DFT results

We ran DFT-HSE06 on chalcopyrite BeSnAs<sub>2</sub> (I-42d) and found that its calculated min. direct gap is 1.54 eV and its calculated band gap with SOC is 1.21 eV.
When triclinic As32 Be1 Mg15 Si15 Sn1 (P1) is calculated with r²SCANh, the calculated E<sub>g</sub> is 1.9 eV.
We ran r²SCAN+U on triclinic Fe1 O9 Rb2 Si3 (P-1) and found that its mean atomic volume is 13 A^3/atom.
We ran DFT-PBEsol on WC-type RuB and found that its heat of formation is -0.4 eV per atom.
We ran r²SCAN with the RPA's correction on orthorhombic Ni1 Si1 (Pmmn) and found that its mean energy of a vacancy set including the random-phase approximation correction is 0.86 eV.
When Ba3ScSb3 (Cmce) is calculated with DD-r²SCANH with spin-orbit coupling, the calculated E<sub>g</sub> is 1.5 eV.
When trigonal Ag1 Nb3 O10 Pb2 (P3m1) is calculated with DFT-r2SCAN, the decomposition energy (negative if stable) is 13 meV/atom.
We ran DFT-r2SCAN on a neutral Se vacancy in Ba3Ge4Se (I4/mcm) (Se-rich) and found that its formation energy E<sub>f</sub> is 4.5 eV.
We ran r²SCAN+U on Na2Ca6Mn8H3Si15BO45 (P1) and found that its bulk modulus B is 87 GPa.
When monoclinic Ca8 Ni15 O40 Si1 (Pm) is calculated with r²SCAN+U, the calculated E<sub>g</sub> is 0.4 eV.
When tetragonal Mn3 N4 Sc1 (I4/mmm) is calculated with DFT-r2SCAN (remark: the magnetic order is undecided), the net magnetic moment μ is 0.5 Bohr magnetons per atom.
When orthorhombic Hg7 P16 Re1 (Amm2) is calculated with DFT-HSE06, the calculated E<sub>g</sub> is 0.0 eV.